Computed values

[PET-OMat-S (machine-learned potential)] Mg4RhPd2Ag (space group R-3m, rhombohedral), (0001) plane strained biaxially by +3%: average volume per atom = 17.1 Å³ per atom
[optB88-vdW] BaSbTe2F (space group P21/c, monoclinic), same cell size and shape as BaSbSe2F: density of states within about 0.4 eV of the Fermi energy = 0.261 states/eV per atom